Computed values

Task: estimate the r²SCAN result for the Ru grain boundary on (11-24) with interstitial hole 2 occupied by C.
Answer: average segregation energy per defect -1.38 eV, grain boundary energy (GBE) 1.26 J m-2, excess volume Vex 0.514 Å and GB resistance-area product (RA) 0.591 fΩ m²

Q: What does HSE give for S hopping along Si¹⁺-O-Si²⁺ at a Si(001)/SiO2 interface, model A (across 13: Si-O-Si 141°)?
A: The formation energy E_f relative to the atom in bulk crystalline Si is -0.06 eV, the final-state energy relative to the initial state of the hop is 0.360 eV and the hopping barrier is 1.05 eV.

Q: What does LDA (CP2K, on a learned potential's structure, mesh ang: 28, transmission mesh ang: 130) give for a (31-40) boundary between ruthenium grains with S inserted in cavity 1 and O in cavity 3?
A: The GB resistance-area product (RA) is 1.000 fΩ m².

Task: estimate the r2SCAN (our DFT code, free layers: 2, k points: 12, layers: 4) result for O/Al/Pd/Al(111) at +2% strain.
Answer: adsorption energy of oxygen on increasing the coverage from 1/2 to 1 ML -5.69 eV

Task: estimate the r2SCAN (our DFT code, on a learned potential's structure, coarse mesh) result for the Mo Σ27(552) GB with S segregated to interstitial position 1.
Answer: average segregation energy per defect -2.74 eV and grain boundary energy (GBE) 1.11 J m-2

Task: estimate the ωB97M-V (Psi4) result for the GaH + H3SiH2Si–NH2 insertion reaction.
Answer: insertion activation energy ΔE‡ 66.44 kJ/mol

Q: What does HSE06 (CP2K, on relaxed structures, arrangements: 3) give for the silicon atom jump along Si(0)-Si(III)-O at the interface between Si(001) and SiO2 (model A, entry 1, with Si-Si distance 2.39 Å and Si-O-Si angle 118°)?
A: The formation energy E_f relative to the atom in bulk crystalline Si is 3.67 eV.

Task: estimate the BEEF-vdW (VASP) result for O/Pt(1 ML)/Ir(111) (30 L O2 dosed at 400 K).
Answer: differential adsorption energy of atomic oxygen at the coverage reached -0.55 eV and E_ads,avg(O) -0.47 eV

Q: What does r²SCAN give for a Σ19(331) grain boundary in copper with interstitial oxygen at site 1 and sulfur replacing the host atom at the compressed site?
A: The average segregation energy per defect is -0.65 eV and the excess volume Vex is 1.76 Å.

Q: What does r2SCAN (our DFT code, on a learned potential's structure) give for the Cu Σ17(410) GB with interstitial S at site 1?
A: The GB resistance-area product (RA) is 0.703 fΩ m².

Q: What does r2SCAN (VASP) give for the oxygen adlayer formed by 300 langmuirs of O2 at 600 K on Ru(0001) strained by +2%?
A: The differential adsorption energy of atomic oxygen at the coverage reached is -2.15 eV and the E_ads,avg(O) is -2.56 eV.

Q: What does HSE give for N hopping along Si³⁺-O-Si³⁺ at a thick Si(001)/SiO2 interface, model B (across 26: Si-O-Si 146°)?
A: The formation energy E_f relative to the atom in bulk crystalline Si is 2.94 eV, the final-state energy relative to the initial state of the hop is -0.110 eV and the hopping barrier is 0 eV.